First-principles data

Formula	Space group	Theory	Formation energy from the elements [eV per atom]
KPtAs	P63/mmc, no. 194	r2SCAN meta-GGA	-0.52
IrSBr	R-3	r²SCAN+rVV10	-0.43